{"compound": "ZrAuZn2", "space_group": "Cmcm", "method": "r2SCAN meta-GGA", "magnetic moment [Bohr magnetons per atom]": 0.00}